Calculated properties

formula, symmetry, functional, result
CoLa2O4, I4/mmm, r²SCAN+U, E_hull (compound itself excluded from the hull) 21 meV/atom
CuLaRaTlO5, P21, r2SCAN, E_hull (compound itself excluded from the hull) 21 meV/atom
VLaGe, I4/mmm, r2SCAN, E_hull (compound itself excluded from the hull) 103 meV/atom; electronic DOS g(EF) 0.31 per eV per atom
MnS2, R-3m, r²SCAN+rVV10, E_hull (compound itself excluded from the hull) 21 meV/atom
Ti2AcLaO6, R32, r2SCAN, E_hull (compound itself excluded from the hull) 10 meV/atom; electronic DOS g(EF) 0.33 per eV per atom
Si2O3(OH)2·2H2O, Cc, r²SCAN+rVV10, E_hull (compound itself excluded from the hull) 33 meV/atom
ReCr2O6, P42/mnm, r²SCAN+U, E_hull (compound itself excluded from the hull) 11 meV/atom
Ir3La2Si2, Amm2, PBE, E_hull (compound itself excluded from the hull) 39 meV/atom
CuScS2, P1, r2SCAN, E_hull (compound itself excluded from the hull) 22 meV/atom
Sr2H2S3O12, C2/c, r²SCAN+rVV10, E_hull (compound itself excluded from the hull) 36 meV/atom
SnZnCa, P63mc, PBE, E_hull (compound itself excluded from the hull) -58 meV/atom
Co5Sc, F-43m, r2SCAN, E_hull (compound itself excluded from the hull) 46 meV/atom; electronic DOS g(EF) 0.87 per eV per atom